Within r²SCAN, tetragonal Sr2Mg5As3N2 (I4/mmm, #139) is found to have an imaginary part of the interband dielectric function at 3 eV of 5.5 and an imaginary part of the interband dielectric function at 5 eV of 8.7. monoclinic SrCa3Zn (Cm, #8) was studied in r²SCAN, where its bulk elastic modulus equals 19 GPa. Within r²SCAN+rVV10, monoclinic TlHgInI2 (P2_1/m, #11) is found to have a nearest-neighbour Tl–Hg distance of 3.14 angstrom and a nearest-neighbour In–I distance of 3.31 angstrom. Within r²SCAN, hexagonal YbRe3O12 (P6_3/m, #176) is found to have an ab-plane hole mass of 22 m_e and a hole effective mass along [001] of 8.0 m_e.